Calculations on CoSc₂Mg₂ (I4/mmm) (at p = 2 GPa) with PBEsol+SOC (remark: doubtful: the k-mesh, or the interpolation on it, may be too coarse) yield a largest spin moment on one atom of 0.624 μB.